First-principles data

LiAgB2O4 (P1) was studied in r²SCAN+rVV10, where its Debye velocity v_D equals 2.44 km s⁻¹, its longitudinal sound velocity along the fastest direction equals 8.02 km s⁻¹, its lowest elastic wave velocity along any direction equals 1.16 km s⁻¹, its Z_ac (polycrystalline) equals 20.6 MRayl and its κ_min (Cahill, 300 K) equals 1.08 W/m·K. VPt2 (No. 63) was studied in DFT-PBEsol (remark: metallic, and in good metals electrons carry most of the heat), where its Debye velocity v_D equals 2.92 km s⁻¹, its longitudinal sound velocity along the fastest direction equals 5.28 km s⁻¹, its lowest elastic wave velocity along any direction equals 2.20 km s⁻¹, its Z_ac (polycrystalline) equals 86.9 MRayl and its κ_min (Cahill, 300 K) equals 0.88 W/m·K. Within r²SCAN+rVV10, ordered Cs0.5K0.5SrCl3 (No. 71) is found to have a Debye velocity v_D of 2.01 km s⁻¹, a longitudinal sound velocity along the fastest direction of 4.33 km s⁻¹, a lowest elastic wave velocity along any direction of 1.41 km s⁻¹, a Z_ac (polycrystalline) of 10.2 MRayl and a κ_min (Cahill, 300 K) of 0.38 W/m·K. Within DFT-PBEsol, Zr3Be5Zn (No. 189) (remark: metallic, and in good metals electrons carry most of the heat) is found to have a Debye velocity v_D of 4.65 km s⁻¹, a longitudinal sound velocity along the fastest direction of 7.18 km s⁻¹, a lowest elastic wave velocity along any direction of 3.64 km s⁻¹, a Z_ac (polycrystalline) of 35.4 MRayl and a κ_min (Cahill, 300 K) of 1.21 W/m·K. Within DFT (r2SCAN), UAsSe (No. 129) (remark: metallic, and in good metals electrons carry most of the heat) is found to have a Debye velocity v_D of 2.58 km s⁻¹, a longitudinal sound velocity along the fastest direction of 4.38 km s⁻¹, a lowest elastic wave velocity along any direction of 2.12 km s⁻¹, a Z_ac (polycrystalline) of 37.6 MRayl and a κ_min (Cahill, 300 K) of 0.57 W/m·K. MgAu6Sb (No. 123) was studied in DFT (r2SCAN) (remark: metallic, and in good metals electrons carry most of the heat), where its Debye velocity v_D equals 0.88 km s⁻¹, its longitudinal sound velocity along the fastest direction equals 3.26 km s⁻¹, its lowest elastic wave velocity along any direction equals 0.44 km s⁻¹, its Z_ac (polycrystalline) equals 44.8 MRayl and its κ_min (Cahill, 300 K) equals 0.36 W/m·K. Within DFT-PBEsol, Li7PH4 (No. 139) is found to have a Debye velocity v_D of 6.06 km s⁻¹, a longitudinal sound velocity along the fastest direction of 9.00 km s⁻¹, a lowest elastic wave velocity along any direction of 4.43 km s⁻¹, a Z_ac (polycrystalline) of 9.9 MRayl and a κ_min (Cahill, 300 K) of 1.64 W/m·K. SrTa2O6 (No. 123) was studied in DFT (r2SCAN), where its Debye velocity v_D equals 4.06 km s⁻¹, its longitudinal sound velocity along the fastest direction equals 7.87 km s⁻¹, its lowest elastic wave velocity along any direction equals 2.87 km s⁻¹, its Z_ac (polycrystalline) equals 50.9 MRayl and its κ_min (Cahill, 300 K) equals 1.15 W/m·K. LuCo4P3 (No. 123) was studied in DFT-PBE (remark: metallic, and in good metals electrons carry most of the heat), where its Debye velocity v_D equals 3.92 km s⁻¹, its longitudinal sound velocity along the fastest direction equals 6.37 km s⁻¹, its lowest elastic wave velocity along any direction equals 3.33 km s⁻¹, its Z_ac (polycrystalline) equals 51.5 MRayl and its κ_min (Cahill, 300 K) equals 1.15 W/m·K. TlScZrS6 (No. 12) was studied in r²SCAN+rVV10, where its Debye velocity v_D equals 2.72 km s⁻¹, its longitudinal sound velocity along the fastest direction equals 5.29 km s⁻¹, its lowest elastic wave velocity along any direction equals 1.99 km s⁻¹, its Z_ac (polycrystalline) equals 20.0 MRayl and its κ_min (Cahill, 300 K) equals 0.63 W/m·K.